Calculated properties

According to PET-OMat-S+D3(BJ) (machine-learned potential), ordered Hf0.8Zr0.2S0.8Se1.2 (#8) has a lowest ω_opt(Γ) (< 0 if imaginary) of 45.00 cm⁻¹. According to DFT-PBEsol, BaPt2GeBi (P21/m) has a lowest ω_opt(Γ) (< 0 if imaginary) of 35.20 cm⁻¹. According to PET-OMat-S (machine-learned potential), Nb5Ni (#65) has a lowest ω_opt(Γ) (< 0 if imaginary) of 111.0 cm⁻¹. According to PET-MAD-S 1.6 (machine-learned potential), Pd8Te (#139) has a lowest ω_opt(Γ) (< 0 if imaginary) of 68.73 cm⁻¹. At the DFT-PBEsol level, FeCo5Pd (#160) shows a lowest ω_opt(Γ) (< 0 if imaginary) of 52.26 cm⁻¹. According to PET-MAD-S 1.6+D3(BJ) (machine-learned potential), SrYSe2F (P4/nmm) has a lowest ω_opt(Γ) (< 0 if imaginary) of 12.43 cm⁻¹. According to PET-OMAD-S (machine-learned potential), MgPdAu6 (I4/mmm) has a lowest ω_opt(Γ) (< 0 if imaginary) of 56.94 cm⁻¹. According to PET-OMat-S (machine-learned potential), LaRhNiSnAs (#129) has a lowest ω_opt(Γ) (< 0 if imaginary) of -42.00 cm⁻¹.